Calculated properties

Task: estimate the transition-state theory on RPBE with r²SCAN+rVV10's prefactor result for a single Hf adatom on Ag(100) (remark: the same calculation in r2SCAN+rVV10 missed its lab check on barriers).
Answer: rate per path of hopping in the easiest direction (25 °C) 32 s⁻¹, rate per path of hopping in the easiest direction (100 °C) 4700 s⁻¹, rate per path of hopping in the easiest direction (250 °C) 1.4e+06 s⁻¹ and rate per path of hopping in the easiest direction (400 °C) 3.3e+07 s⁻¹

Q: What does transition-state theory on PBEsol with r²SCAN+rVV10's prefactor give for a single tungsten adatom on Mo(110) whose surface layer is a quarter Zr (remark: not checked against measurements; the added element's arrangement is assumed)?
A: The rate per path of hopping in the easiest direction (25 °C) is 5.2e-24 s⁻¹, the rate per path of hopping in the easiest direction (100 °C) is 7.9e-17 s⁻¹, the rate per path of hopping in the easiest direction (250 °C) is 1.2e-08 s⁻¹ and the rate per path of hopping in the easiest direction (400 °C) is 0.00042 s⁻¹.

Task: estimate the transition-state theory on PBEsol with r²SCAN+rVV10's prefactor result for a Cr monomer on Cu(111) (remark: the same calculation in r2SCAN+rVV10 missed its lab check on barriers; only a scale, as the barrier is under 3 kT).
Answer: rate per path of hopping in the easiest direction (25 °C) 5.3e+11 s⁻¹, rate per path of hopping in the easiest direction (100 °C) 6.6e+11 s⁻¹, rate per path of hopping in the easiest direction (250 °C) 8.4e+11 s⁻¹ and rate per path of hopping in the easiest direction (400 °C) 9.6e+11 s⁻¹

Task: estimate the transition-state theory on r²SCAN+rVV10 result for a lone Ti adatom on 1.5% biaxially compressed Au(111) (remark: not checked against measurements; the adatom is metastable, as it's lower once it enters or rearranges the surface; only a scale, as the barrier is under 3 kT).
Answer: rate per path of hopping in the easiest direction (25 °C) 1.1e+12 s⁻¹, rate per path of hopping in the easiest direction (100 °C) 1.3e+12 s⁻¹, rate per path of hopping in the easiest direction (250 °C) 1.6e+12 s⁻¹ and rate per path of hopping in the easiest direction (400 °C) 1.8e+12 s⁻¹

Task: estimate the transition-state theory on r²SCAN+rVV10 with PBEsol's prefactor result for a single Ag adatom on 1.5% biaxially tensile-strained Pt(111) (remark: not checked against measurements; the slab's magnetism may be an artefact; only a scale, as the barrier is under 3 kT).
Answer: rate per path of hopping in the easiest direction (400 °C) 1.6e+11 s⁻¹

Task: estimate the transition-state theory on r²SCAN+rVV10 result for a single Zr adatom on Al(111) (remark: this method missed its lab check on barriers).
Answer: rate per path of hopping in the easiest direction (25 °C) 2e+10 s⁻¹ and rate per path of hopping in the easiest direction (100 °C) 4.8e+10 s⁻¹

Q: What does transition-state theory on PBEsol with r²SCAN+rVV10's prefactor give for Ni/graphene (single adatom) at 1.5% biaxial tension (remark: the same calculation in r2SCAN+rVV10 missed its lab check on barriers)?
A: The rate per path of hopping in the easiest direction (25 °C) is 390000 s⁻¹, the rate per path of hopping in the easiest direction (100 °C) is 9.9e+06 s⁻¹, the rate per path of hopping in the easiest direction (250 °C) is 4e+08 s⁻¹ and the rate per path of hopping in the easiest direction (400 °C) is 3.1e+09 s⁻¹.

Task: estimate the transition-state theory on RPBE with PBEsol's prefactor result for a single Cu adatom on a coherently strained Ni bilayer on a substrate of Ru(0001) (remark: not checked against measurements; the adatom is metastable, as it's lower once it enters or rearranges the surface; it's partly embedded in the top layer; the added element's arrangement is assumed; only a scale, as the barrier is under 3 kT).
Answer: rate per path of hopping in the easiest direction (100 °C) 3e+11 s⁻¹, rate per path of hopping in the easiest direction (250 °C) 6.5e+11 s⁻¹ and rate per path of hopping in the easiest direction (400 °C) 1e+12 s⁻¹

Task: estimate the transition-state theory on r²SCAN+rVV10 result for a Hf monomer on Ta(100) (remark: this method missed its lab check on barriers).
Answer: rate per path of hopping in the easiest direction (25 °C) 5900 s⁻¹, rate per path of hopping in the easiest direction (100 °C) 290000 s⁻¹, rate per path of hopping in the easiest direction (250 °C) 2.4e+07 s⁻¹ and rate per path of hopping in the easiest direction (400 °C) 2.8e+08 s⁻¹

Q: What does transition-state theory on r²SCAN+rVV10 give for an Os adatom on bare TaC(100) (remark: this method missed its lab check on barriers)?
A: The rate per path of hopping in the easiest direction (25 °C) is 360000 s⁻¹, the rate per path of hopping in the easiest direction (100 °C) is 6.4e+06 s⁻¹, the rate per path of hopping in the easiest direction (250 °C) is 1.7e+08 s⁻¹ and the rate per path of hopping in the easiest direction (400 °C) is 1e+09 s⁻¹.

Q: What does transition-state theory on HSE06//r²SCAN+rVV10 with r²SCAN+rVV10's prefactor give for an individual lead adatom on the surface of monolayer 1T-PtS2 (remark: the same calculation in r2SCAN+rVV10 missed its lab check on barriers; the program warned about an electronic state; may depend on the cell and k-mesh; assumes that the spin changes freely along the path; only a scale, as the barrier is under 3 kT)?
A: The rate per path of hopping in the easiest direction (400 °C) is 8.7e+10 s⁻¹.

Q: What does transition-state theory on r²SCAN+rVV10 give for a single Al adatom on bare monoclinic ZrO2(-111) (remark: this method missed its lab check on barriers)?
A: The rate per path of hopping in the easiest direction (25 °C) is 0.0065 s⁻¹, the rate per path of hopping in the easiest direction (100 °C) is 7.5 s⁻¹, the rate per path of hopping in the easiest direction (250 °C) is 23000 s⁻¹ and the rate per path of hopping in the easiest direction (400 °C) is 2e+06 s⁻¹.

Task: estimate the transition-state theory on HSE06//r²SCAN+rVV10 result for an individual sulfur adatom on the surface of monolayer 1T-SnS2 (remark: the same calculation in r2SCAN+rVV10 missed its lab check on barriers; the prefactor is assumed, and may be tenfold off).
Answer: rate per path of hopping in the easiest direction (25 °C) 0.021 s⁻¹, rate per path of hopping in the easiest direction (100 °C) 21 s⁻¹, rate per path of hopping in the easiest direction (250 °C) 62000 s⁻¹ and rate per path of hopping in the easiest direction (400 °C) 5.5e+06 s⁻¹

Task: estimate the transition-state theory on PBEsol with r²SCAN+rVV10's prefactor result for a single Pd adatom on bare α-Al2O3(0001) (remark: the same calculation in r2SCAN+rVV10 missed its lab check on barriers).
Answer: rate per path of hopping in the easiest direction (25 °C) 3.5e+07 s⁻¹, rate per path of hopping in the easiest direction (100 °C) 3.4e+08 s⁻¹, rate per path of hopping in the easiest direction (250 °C) 4.5e+09 s⁻¹ and rate per path of hopping in the easiest direction (400 °C) 1.9e+10 s⁻¹

Task: estimate the transition-state theory on PBEsol with r²SCAN+rVV10's prefactor result for a B monomer on W(100) (remark: the same calculation in r2SCAN+rVV10 missed its lab check on barriers).
Answer: rate per path of hopping in the easiest direction (25 °C) 2.3e-23 s⁻¹, rate per path of hopping in the easiest direction (100 °C) 3.7e-16 s⁻¹, rate per path of hopping in the easiest direction (250 °C) 6e-08 s⁻¹ and rate per path of hopping in the easiest direction (400 °C) 0.0022 s⁻¹

Q: What does transition-state theory on PBEsol with r²SCAN+rVV10's prefactor give for an isolated Cl atom on the clean (10-10) surface of wurtzite-phase ZnO (remark: the same calculation in r2SCAN+rVV10 missed its lab check on barriers)?
A: The rate per path of hopping in the easiest direction (25 °C) is 1e+08 s⁻¹, the rate per path of hopping in the easiest direction (100 °C) is 9.1e+08 s⁻¹, the rate per path of hopping in the easiest direction (250 °C) is 1.1e+10 s⁻¹ and the rate per path of hopping in the easiest direction (400 °C) is 4.3e+10 s⁻¹.

Task: estimate the transition-state theory on rev-vdW-DF2 with r²SCAN+rVV10's prefactor result for a Sn adatom on bare MgO(100) (remark: the same calculation in r2SCAN+rVV10 missed its lab check on barriers; assumes that the spin changes freely along the path).
Answer: rate per path of hopping in the easiest direction (25 °C) 180 s⁻¹, rate per path of hopping in the easiest direction (100 °C) 17000 s⁻¹, rate per path of hopping in the easiest direction (250 °C) 2.9e+06 s⁻¹ and rate per path of hopping in the easiest direction (400 °C) 5.1e+07 s⁻¹

Q: What does transition-state theory on r²SCAN+rVV10 give for a single Pt adatom on Os(0001) (remark: this method missed its lab check on barriers)?
A: The rate per path of hopping in the easiest direction (25 °C) is 940000 s⁻¹, the rate per path of hopping in the easiest direction (100 °C) is 1.8e+07 s⁻¹, the rate per path of hopping in the easiest direction (250 °C) is 5.1e+08 s⁻¹ and the rate per path of hopping in the easiest direction (400 °C) is 3.2e+09 s⁻¹.

Task: estimate the transition-state theory on RPBE with PBEsol's prefactor result for a Zr monomer on Pd(111) (remark: the same calculation in r2SCAN+rVV10 missed its lab check on barriers; the slab's magnetism may be an artefact; only a scale, as the barrier is under 3 kT).
Answer: rate per path of hopping in the easiest direction (250 °C) 3.2e+11 s⁻¹ and rate per path of hopping in the easiest direction (400 °C) 5.3e+11 s⁻¹

Task: estimate the transition-state theory on PBEsol result for an individual rhenium adatom on the surface of monolayer 1T-HfS2 (remark: the same calculation in r2SCAN+rVV10 missed its lab check on barriers; the prefactor is assumed, and may be tenfold off).
Answer: rate per path of hopping in the easiest direction (25 °C) 0.96 s⁻¹, rate per path of hopping in the easiest direction (100 °C) 450 s⁻¹, rate per path of hopping in the easiest direction (250 °C) 540000 s⁻¹ and rate per path of hopping in the easiest direction (400 °C) 3e+07 s⁻¹

Task: estimate the transition-state theory on RPBE with PBEsol's prefactor result for an Al monomer on Ir(110) (remark: the same calculation in r2SCAN+rVV10 missed its lab check on barriers).
Answer: rate per path of hopping in the easiest direction (25 °C) 4.5e+07 s⁻¹, rate per path of hopping in the easiest direction (100 °C) 4.2e+08 s⁻¹, rate per path of hopping in the easiest direction (250 °C) 5.2e+09 s⁻¹ and rate per path of hopping in the easiest direction (400 °C) 2.1e+10 s⁻¹

Task: estimate the transition-state theory on rev-vdW-DF2 with r²SCAN+rVV10's prefactor result for a single Ag adatom on 1L-MoSe2 (remark: the same calculation in r2SCAN+rVV10 missed its lab check on barriers; only a scale, as the barrier is under 3 kT).
Answer: rate per path of hopping in the easiest direction (25 °C) 7.3e+10 s⁻¹, rate per path of hopping in the easiest direction (100 °C) 1.2e+11 s⁻¹, rate per path of hopping in the easiest direction (250 °C) 2.2e+11 s⁻¹ and rate per path of hopping in the easiest direction (400 °C) 3.1e+11 s⁻¹

Task: estimate the transition-state theory on rev-vdW-DF2 result for a single W adatom on monolayer 1T-HfSe2 (remark: the same calculation in r2SCAN+rVV10 missed its lab check on barriers; the prefactor is assumed, and may be tenfold off).
Answer: rate per path of hopping in the easiest direction (25 °C) 0.00046 s⁻¹, rate per path of hopping in the easiest direction (100 °C) 1.0 s⁻¹, rate per path of hopping in the easiest direction (250 °C) 7000 s⁻¹ and rate per path of hopping in the easiest direction (400 °C) 1e+06 s⁻¹

Q: What does transition-state theory on r²SCAN+rVV10 with rev-vdW-DF2's prefactor give for a single Pb adatom on bare tetragonal W2N(001), of the β-Mo2N type (remark: this method missed its lab check on barriers; the slab's magnetism may be an artefact; the surface is metastable, as it has a lower form)?
A: The rate per path of hopping in the easiest direction (25 °C) is 3.1e-06 s⁻¹, the rate per path of hopping in the easiest direction (100 °C) is 0.012 s⁻¹, the rate per path of hopping in the easiest direction (250 °C) is 150 s⁻¹ and the rate per path of hopping in the easiest direction (400 °C) is 29000 s⁻¹.

Task: estimate the transition-state theory on r²SCAN+rVV10 result for a single H atom adsorbed on clean orthorhombic NiSi(010) (Pnma axes, b shortest) (remark: this method missed its lab check on barriers; probably depends on the cell's size; the thin slab distorts; the surface is metastable, as it has a lower form).
Answer: rate per path of hopping in the easiest direction (25 °C) 35 s⁻¹, rate per path of hopping in the easiest direction (100 °C) 7300 s⁻¹, rate per path of hopping in the easiest direction (250 °C) 3.3e+06 s⁻¹ and rate per path of hopping in the easiest direction (400 °C) 9.9e+07 s⁻¹

Q: What does transition-state theory on rev-vdW-DF2 with r²SCAN+rVV10's prefactor give for a single Na_ad on Si(111) with all top-layer Si atoms singly H-terminated (remark: the same calculation in r2SCAN+rVV10 missed its lab check on barriers; only a scale, as the barrier is under 3 kT)?
A: The rate per path of hopping in the easiest direction (400 °C) is 2e+11 s⁻¹.

Q: What does transition-state theory on PBEsol with r²SCAN+rVV10's prefactor give for a Co monomer on Re(0001) (remark: the same calculation in r2SCAN+rVV10 missed its lab check on barriers)?
A: The rate per path of hopping in the easiest direction (25 °C) is 4.3e+06 s⁻¹, the rate per path of hopping in the easiest direction (100 °C) is 6.4e+07 s⁻¹, the rate per path of hopping in the easiest direction (250 °C) is 1.4e+09 s⁻¹ and the rate per path of hopping in the easiest direction (400 °C) is 7.7e+09 s⁻¹.

Q: What does transition-state theory on RPBE with PBEsol's prefactor give for a single Ru adatom on two layers of pseudomorphic Co on Rh(111) (remark: not checked against measurements; it's partly embedded in the top layer; functionals disagree on its spin; the added element's arrangement is assumed)?
A: The rate per path of hopping in the easiest direction (25 °C) is 2.2e+08 s⁻¹, the rate per path of hopping in the easiest direction (100 °C) is 1.6e+09 s⁻¹, the rate per path of hopping in the easiest direction (250 °C) is 1.5e+10 s⁻¹ and the rate per path of hopping in the easiest direction (400 °C) is 5e+10 s⁻¹.

Q: What does transition-state theory on RPBE with PBEsol's prefactor give for a P monomer on Ti(0001) (remark: the same calculation in r2SCAN+rVV10 missed its lab check on barriers)?
A: The rate per path of hopping in the easiest direction (25 °C) is 9.8e+10 s⁻¹ and the rate per path of hopping in the easiest direction (100 °C) is 2.3e+11 s⁻¹.

Q: What does transition-state theory on r²SCAN+rVV10 give for a single Bi adatom on bare AlN(10-10) (remark: this method missed its lab check on barriers; assumes that the spin changes freely along the path)?
A: The rate per path of hopping in the easiest direction (25 °C) is 470 s⁻¹, the rate per path of hopping in the easiest direction (100 °C) is 38000 s⁻¹, the rate per path of hopping in the easiest direction (250 °C) is 5.9e+06 s⁻¹ and the rate per path of hopping in the easiest direction (400 °C) is 9.5e+07 s⁻¹.

Q: What does transition-state theory on PBEsol with r²SCAN+rVV10's prefactor give for a Zn monomer on Nb(110) (remark: the same calculation in r2SCAN+rVV10 missed its lab check on barriers)?
A: The rate per path of hopping in the easiest direction (25 °C) is 3e+09 s⁻¹, the rate per path of hopping in the easiest direction (100 °C) is 1e+10 s⁻¹ and the rate per path of hopping in the easiest direction (250 °C) is 4.1e+10 s⁻¹.

Task: estimate the transition-state theory on r²SCAN+rVV10 result for a single Cl adatom on bare TiC(100) (remark: this method missed its lab check on barriers).
Answer: rate per path of hopping in the easiest direction (25 °C) 2.8e+08 s⁻¹, rate per path of hopping in the easiest direction (100 °C) 1.7e+09 s⁻¹, rate per path of hopping in the easiest direction (250 °C) 1.3e+10 s⁻¹ and rate per path of hopping in the easiest direction (400 °C) 4e+10 s⁻¹